Calculated properties

| formula | space group | functional | ΔE(VB1–VB2) [eV] |
|---|---|---|---|
| Ba₄Ga(CN₂)N₃ | P2₁/c, monoclinic | DFT-r2SCAN | 0.09 |